Simulation summary

FePd4Pt4 [C2/m] by PBEsol+DMFT => largest persistent d-electron local moment in the paramagnet 2.928 μB, largest instantaneous d-shell moment m_inst 3.058 μB
H3Fe2O3Cl [R-3m], cobalt-on-iron substitution (4-fold site), 1 out of 8 by PBEsol+DMFT => largest persistent d-electron local moment in the paramagnet 3.870 μB, largest instantaneous d-shell moment m_inst 3.887 μB
Mn2FeCo [I4/mmm], (100) face, 5.2-Å-thick slab by PBEsol+DMFT => largest persistent d-electron local moment in the paramagnet 2.962 μB, largest instantaneous d-shell moment m_inst 3.301 μB
TiV2MoN4 [P3m1] by PBEsol+DMFT => largest persistent d-electron local moment in the paramagnet 0.287 μB, largest instantaneous d-shell moment m_inst 1.784 μB
Ta4NiAl [P4/mcc] by PBEsol+DMFT => largest persistent d-electron local moment in the paramagnet 0.035 μB, largest instantaneous d-shell moment m_inst 1.087 μB
CoPt3 [I4/mmm], (100) face, 5.7-Å-thick slab by PBEsol+DMFT => largest persistent d-electron local moment in the paramagnet 1.906 μB, largest instantaneous d-shell moment m_inst 2.045 μB
YRuCo2Ga4 [R-3m], (10-10) face, 3.5-Å-thick slab by PBEsol+DMFT => largest persistent d-electron local moment in the paramagnet 0.913 μB, largest instantaneous d-shell moment m_inst 1.548 μB, quasi-particle mass in units of the bare band mass 2.075
K2H6CoP2O8 [C2/m] by PBEsol+DMFT => largest persistent d-electron local moment in the paramagnet 2.882 μB, largest instantaneous d-shell moment m_inst 2.902 μB